DFT results

With rev-vdW-DF2//r2SCAN+rVV10, we obtain for the reaction O-Hf(NEtMe)3* + H → O-Hf(NEtMe)2* + HNEtMe (ligand's removal by a hydrogen atom; following O-H* + Hf(NEtMe)4 → O-Hf(NEtMe)3* + HNEtMe; the grafted Hf is bonded to one O and one OH of the surface) on SiO₂(101) surface (α-cristobalite) bearing 4.9 OH/nm² as single silanols (surface cell area 1.63 nm²) (remark: not checked against measurements) a reaction energy after desorption of the gaseous product, relative to the separated reactants of 0.01 eV.

With optB88-vdW//rev-vdW-DF2, we obtain for CH₂OH adsorbed on Mo(110) already carrying 10.7 F adatoms per square nanometre (1.12 nm² surface supercell) (remark: the same calculation in rev-vdW-DF2 missed its lab check on clean surfaces; the layer rearranges into a higher form than its reference, and a lower one may exist; the layer has a lower arrangement that the search missed) an E_f [CH₄(g)/H₂O(g)/H₂(g) reference] of 0.68 eV and a ΔE_ads relative to the clean surface (positive = weaker adsorption) of 0.20 eV.

Calculations on the gas-phase reaction GaCl2(OiPr) → GaHCl2 + Me2CO with transition-state theory on PBE0-D3(BJ) (remark: not checked against measurements) yield a log10 k_uni (s⁻¹) in the high-pressure limit at 200 °C of 0.1, a log10 k_uni (s⁻¹) in the high-pressure limit at 300 °C of 2.3 and a log10 k_uni (s⁻¹) in the high-pressure limit at 400 °C of 4.0.

With LC-ωPBE-D3(BJ)/SMD//B3LYP-D4, we obtain for the aqueous cleavage of the Mo-O bond of MoO2(OH)-OMoO2OH (a cluster model of MoO3) by acid hydrolysis with H3O⁺ (3 further explicit waters, etchant at 1 mol/L, hydrolysis) (remark: this method missed its lab check; the change with temperature is unreliable; rough, as its top isn't a saddle; probably too high, as the hydronium must stay beside the bond; the metal has fewer neighbors than in many solids, so may react far more easily than its film; the metal may hold too few waters; ωB97M-V's barriers on metals are below measured ones; forms with a further bridge, which can be much lower, were left out) a log10 of the reaction rate per bond in 1/s from the Eyring equation at 80 °C with 1 M etchant of 2.7 and a log10 of the reaction rate per bond in 1/s from the Eyring equation at 160 °C with 1 M etchant of 2.5.

With HSE, we obtain for an O atom (bonded to 2 Si at 1.64 Å with an angle of 131°; 3.1 Å from the defect's centre; 0.9 Å into the amorphous SiO2 from the interface at the Si face (0001) of 4H-SiC) at a regular C-C bond with added H (charge 0; spin moment 1 μB; 1.0 Å into the 4H-SiC from the interface at the Si face (0001) of 4H-SiC) in a stack of SiO₂/4H-SiC (polar faces, model 4) (remark: one small model of the interface; the passivant doesn't stay bonded at the defect; the named bond stays whole, and another breaks) a q_IAO(O) in the ground state of -0.91 e.

With RPBE, we obtain for interfacial P in the Ru(0001)/Ti-TiN(111) coincidence interface (Ti-terminated TiN) (one solute per 1.01 nm² of interface, lattice-matched at 16:13 surface cells with a 13.9° twist, mismatch strain of 0.3% and 0.3% taken up by TiN) (remark: not checked against measurements; an idealized interface, with no sites tried inside the TiN) a min E_seg vs. substitutional solute in bulk Ru (E_seg < 0: segregation favored) of -1.31 eV.

With ωB97M-V//ωB97X-D3(BJ), we obtain for gaseous PbCl4 (name: lead tetrachloride) (remark: not checked against measurements) an IP_vert of 12.05 eV, an adiabatic IP of 11.07 eV, a vertical electron affinity EA_v of 2.75 eV, an adiabatic electron affinity EA_ad of 3.70 eV and a VDE of the anion of 4.41 eV.

Calculations on HfO₂:Nd (Pca2₁, 18.8% cation-site substitution, 4.69% of O sites vacant for charge balance) (fully relaxed, single Hf₂₆Nd₆O₆₁ SQS) with r2SCAN+rVV10 (remark: the polar phase is strongly distorted) yield a density of 9.663 g cm⁻³ and an effective infrared-active mode frequency of 278 cm^-1.

Calculations on the reaction cyclo[CH(SiH2)CHCHCHCH]* → cyclo[CH(SiH)CHCHCHCH]* + H* on Si-terminated C49-TiSi2(021) (axes a < c < b) with optB88-vdW//rev-vdW-DF2 (remark: the same calculation in rev-vdW-DF2 missed its lab check; the saddle has no imaginary mode on a rigid slab; the surface itself rearranges; the barrier may be too low, as DFT didn't follow the whole path) yield an activation energy from the adsorbed reactant of 0.43 eV.

Calculations on the band of the symmetric N-H stretch of weakly hydrogen-bonded NH2 bonded to Al (6 modes per cell) on AlN(0001) with three NH₂ and one NH₃ per four surface Al atoms (one adsorbate on each) (1.0 nm² supercell) with GGA-PBEsol (remark: not checked against measurements; the slab has an unscreened polarization field; rough, from few k-points) yield a sum of the two in-plane components of the infrared intensity per cell of 240 km/mol.

With r2SCAN+rVV10, we obtain for perovskite SrHfO3 with 1 Mg for Hf and 2 Ta for Hf in 8 formula units (lowest arrangement found, stress-free, space group P-1) (remark: not checked against measurements) a mean Hf–X distance (X = bonded atom) of 2.072 Å, a shortest Hf–ligand distance of 2.043 Å, an effective CN of Hf atoms of 6, a maximum displacement of hafnium atoms from their ideal sites of 0.00 Å and a maximum displacement of oxygen atoms from their ideal sites of 0.48 Å.

Calculations on the gas-phase silylation TiCpCl3 + SiH4 → Ti(SiH3)CpCl2 + HCl with ωB97M-V//ωB97X-D3(BJ) yield an Eckart tunneling correction factor for the highest transition state at 100 °C of 1.1, an Eckart tunneling correction factor for the highest transition state at 200 °C of 1.1, an Eckart tunneling correction factor for the highest transition state at 300 °C of 1 and an Eckart tunneling correction factor for the highest transition state at 400 °C of 1.

Calculations on the reaction CH3C(CH2)NCH* → CH2C(CH2)NCH* + H* on Si-terminated CoSi2(111) with RPBE//rev-vdW-DF2 yield an activation energy from the adsorbed reactant of 1.32 eV.

Calculations on an O atom (bonded to 2 Ga and 1 Zn; 2.99 Å from the defect) at interstitial H (charge -1; as a hydroxyl; nearest metals Ga at 2.2 Å, Zn at 2.3 Å, Ga at 2.7 Å, Ga at 2.7 Å and In at 3.0 Å) in glassy InGaZnO₄ with HSE06 on r2SCAN geometries (remark: such values missed their lab check; a learned potential made the glass; metals trap two of the electrons, and in HSE06 such forms are almost never as stable as charge +1) yield a ¹⁷O C_Q of 3.40 MHz.

With r²SCAN, we obtain for polar orthorhombic (Pca21) HfO2 with Ce on 6.25% of the cation sites ((001) film at -3% biaxial strain, one quasi-random Hf30Ce2O64 cell, uniform polarization reversal with the polar and spacer layers swapping roles) (remark: not checked against measurements) a switching barrier Eb of 75.9 meV per formula unit, an E_reversed − E_initial (dopants fixed in place) of 0.0 meV per formula unit and a ½ΔP on switching, c-axis component of 58.9 μC cm⁻².

With HSE06-D3//r2SCAN+rVV10, we obtain for acetic acid adsorbed on GaN(0001), with NH2 on three in four of the top Ga atoms and NH3 on the rest (0.95 intact molecules per nm²) (remark: not checked against measurements; the slab has an unscreened polarization field; at best metastable, as a reacted form is lower in r2SCAN+rVV10) an E_ads (negative for stable adsorption) of -0.61 eV.